With PBE0-D3(BJ)//ωB97X-D3(BJ), we obtain for the gas-phase ion-pair formation e⁻ + TaCl5(NCMe) → TaCl4(NCMe)⁺ + Cl⁻ + e⁻ (NCMe: acetonitrile) (remark: not checked against measurements) a thermochemical threshold energy at 0 K of 6.47 eV.

Calculations on a Zn atom (with a share of the trapped electrons; neighbours O at 2.10, 2.12, 2.15 and 2.20 Å; nearest metal In at 2.86 Å; 2.15 Å from the defect) at an O vacancy holding one H (charge -1; as H on metal; the missing O was bonded to 1 In, 1 Ga and 1 Zn; nearest metals In at 1.9 Å, Ga at 2.1 Å, Zn at 2.1 Å, Ga at 2.8 Å and Ga at 3.2 Å) in amorphous InGaZnO4 (a-InGaZnO4) with HSE06 ΔSCF on r²SCAN geometries (remark: not checked against measurements; a learned potential made the glass; it may ionize in a larger cell; metals trap two of the electrons, and in HSE06 such forms are almost never as stable as charge +1; without the cell's charged background, about 0.2 eV higher per unit of positive charge) yield a core-level Zn 2p binding-energy shift (relative to its element's mean in the defect-free film) of -0.35 eV.